Computed values

bixbyite indium(III) oxide, W_In–O_i, q = +1, point group C1
functional: RPBE at r2SCAN's lattice
length of the defect's O-W bond: 1.841 Å